First-principles data

When iridium replacing silicon in low quartz (silicon dioxide) (charge -3, spin 1, about C1 symmetry, nucleus: Ir with 4 O at 1.91 to 2.18 Å and 1 Si at 2.23 Å, part of the defect and with the most spin) is calculated with HSE06 (remark: transition-metal guests' couplings missed their lab check; the ground state is unsure; much of the isotropic part may be the PAW potential's error; the PAW potential made test molecules' isotropic parts too large; the orbital term is left out, and may be large; the isotropic part lacks core polarization; in a test radical the isotropic part was over 25% off the all-electron value), the isotropic ¹⁹³Ir hyperfine coupling a is 91.8 MHz.